Calculated properties

At the SevenNet-0 (machine-learned potential) level, Ba3Sc2O6 (I4/mmm) shows a mean atomic volume of 17.3 Å³ per atom.
At the r2SCAN-L level, Ag4AlGa (P321) (remark: doubtful: it includes the strain energy of another functional's geometry) shows a ΔEf of -0.01 eV atom⁻¹.
According to PET-OMat-S (machine-learned potential), HfZr3Ir4Sb4 (P-42m) has a Debye characteristic temperature from elastic data of 287.7 K.
At the PET-OMat-S (machine-learned potential) level, a Sn_{Cu}× center (site 1 of 4) in PdAgCu4Sn2 (Pm) (relative to the pure elements, supercell of 32 atoms) shows a formation energy of 0.62 eV.
According to r2SCAN, a Nb_{Cr} center in V7Cr (I4/mmm) (1 out of 4) has a cell parameter a of 4.217 angstrom, a lattice parameter c of 11.89 angstrom, a mean distance between the dopant and its 8 nearest neighbours of 2.644 angstrom and a change in average atomic volume of 1.731 %.
At the MACE-MPA-0 (machine-learned potential) level, a V_{Mo}× center (site 1 of 2) in NbMo5Pt2 (P-4m2) (relative to the pure elements, supercell of 32 atoms) shows a formation energy of 1.84 eV.
At the r2SCAN level, a Si_{C} center (site 4 of 4) in Ta2TiC3 (P-3m1) (1 out of 24) shows a density of states within about 0.4 eV of the Fermi energy of 0.287 states/eV per atom.
At the r2SCAN level, an Ir_{Ca} center (10-fold site) in Ca3SiO (Imma) (1 out of 18) shows a cell spin magnetic moment of 1.031 μB and a highest spin moment of any atom of 0.380 μB.